DFT results

aluminum arsenide (AlAs) by HSE06+SOC → computed bandgap 2.03 eV; vs expt.: band gap 2.2 eV (298 K)
Ge2Si (Fm-3m), on the lattice of Ni2Si by GGA-PBE (remark: without LO-TO splitting) → maximum zone-center phonon frequency (no LO-TO splitting) 467 cm⁻¹
barium monoferrite (BaFe2S4), +2.4% biaxial strain in the (001) plane by r²SCAN+rVV10 → magnetic moment per atom 0.00 Bohr magnetons per atom
ordered Sn0.5Si0.5O2 (Cmmm), +1% biaxial strain in the (001) plane by GGA-PBEsol → CBM effective mass 0.26 mₑ